DFT results

| Compound | Symmetry | Case | Method | Remark | Result |
|---|---|---|---|---|---|
| Ti6AlSiC4 | P-6m2, #187 | at 2 GPa | revPBE | - | DOS near EF (about ±0.4 eV) 0.311 states/eV per atom |
| W2SnMoSe4Te4 | Cm, #8 | +1% isotropic strain within the (100) plane | rev-vdW-DF2 | - | DOS near EF (about ±0.4 eV) 0.246 states/eV per atom; energy difference ΔE with respect to the unstrained lattice 1.940 meV atom⁻¹; average of the two in-plane principal stresses (tension taken as positive) 1.290 GPa |
| Ni4B3 | C2/c, #15 | - | vdW-DF-C09 | - | DOS near EF (about ±0.4 eV) 0.434 states/eV per atom |
| Mo3TiSe8 | Pmm2, #25 | - | SCAN | - | DOS near EF (about ±0.4 eV) 0.294 states/eV per atom |
| Co4B3 | C2/c, #15 | at 10 GPa | GGA-PBEsol | doubtful: the average over energy may be far from the value at the Fermi level itself, and can even change the other way | DOS near EF (about ±0.4 eV) 0.897 states/eV per atom |
| Hf3Ti5N8 | P4/mmm, #123 | - | BLYP | - | DOS near EF (about ±0.4 eV) 0.439 states/eV per atom |
| SnSi5C4Ge2 | P3m1, #156 | ε_[1-100] = -1.5%, uniaxial | GFN1-xTB (tight binding) | - | DOS near EF (about ±0.4 eV) 0.168 states/eV per atom |
| TaAl12 | Im-3, #204 | - | WC | - | DOS near EF (about ±0.4 eV) 0.460 states/eV per atom |
| ZrHf7Si8 | Cmmm | - | GGA-PBE | - | DOS near EF (about ±0.4 eV) 0.474 states/eV per atom |
| Ti4CrMoN6 | C2/m | - | GGA-PBE | - | DOS near EF (about ±0.4 eV) 0.445 states/eV per atom; spin polarisation near the Fermi level 1.78 %; maximum site-projected spin moment 2.121 Bohr magnetons |
| Hf5TiN6 | C2/m, #12 | - | r²SCAN | - | DOS near EF (about ±0.4 eV) 0.322 states/eV per atom |
| MgZn4O8 | F-43m, #216 | using the MgMn4O8 cell parameters | revPBE | doubtful | DOS near EF (about ±0.4 eV) 1.138 states/eV per atom |
| SbB7P8 | Pmm2 | - | PBE+D3(BJ) | - | DOS near EF (about ±0.4 eV) 0.226 states/eV per atom |
| RuCo4Si10 | R-3m, #166 | ε_[0001] = -3%, uniaxial | DFT-LDA | - | DOS near EF (about ±0.4 eV) 0.394 states/eV per atom |
| Sn | Imma | - | WC | - | DOS near EF (about ±0.4 eV) 0.468 states/eV per atom |
| Mn2AsCl | P4mm, #99 | - | DFT-LDA | doubtful | DOS near EF (about ±0.4 eV) 0.445 states/eV per atom |
| Hf6AlSiC4 | P-6m2, #187 | - | GGA-PBEsol | - | DOS near EF (about ±0.4 eV) 0.261 states/eV per atom |
| Co3N4 | Fd-3m, #227 | - | r²SCAN | - | DOS near EF (about ±0.4 eV) 0.686 states/eV per atom |
| KYAu10 | P6/mmm, #191 | - | GGA-PBEsol | - | DOS near EF (about ±0.4 eV) 0.387 states/eV per atom |
| WMo2N3 | Cmc21, #36 | +1.5% isotropic strain within the (001) plane | GGA-PBEsol | - | DOS near EF (about ±0.4 eV) 0.460 states/eV per atom; energy difference ΔE with respect to the unstrained lattice 9.302 meV atom⁻¹; average of the two in-plane principal stresses (tension taken as positive) 10.14 GPa |
| Hg3Cd3STe5 | Pmmm, #47 | at 6 GPa | r²SCAN | - | DOS near EF (about ±0.4 eV) 0.287 states/eV per atom |
| WMoP2I2 | Pmc21, #26 | +2% uniaxial deformation along [001], cell otherwise fixed | rev-vdW-DF2 | - | DOS near EF (about ±0.4 eV) 0.612 states/eV per atom; energy difference ΔE with respect to the unstrained lattice 3.317 meV atom⁻¹; uniaxial stress (+ tensile, − compressive) 2.442 GPa |
| NbWMo2Se8 | Pmm2 | - | PBE+D3(BJ) | doubtful | DOS near EF (about ±0.4 eV) 0.282 states/eV per atom |
| B2NP | P3m1, #156 | - | DFT-LDA | - | DOS near EF (about ±0.4 eV) 0.223 states/eV per atom |